Within hybrid DFT (HSE06), an N vacancy with added F near the interface of SiO2 on the polar faces of GaN (at a depth of 1.3 Å in GaN, measured from interface 1 between its Ga face (0001) and SiO2) (remark: one site in one model; its depth differs with its charge; this method missed its lab check) is found to have an ε(+2/0) − E_VBM, GaN of 2.12 eV.